Q: What does GW (G0W0@PBE) give for GeSi3O8 (C2) (-0.5% uniaxial strain along [010])?
A: The computed VBM–CBM gap is 8.08 eV.

Q: What does GGA-PBE give for ordered Ta$_{0.25}$Nb$_{0.75}$P (Pm) (-0.5% uniaxial strain parallel to [001])?
A: The computed VBM–CBM gap is 0.00 eV.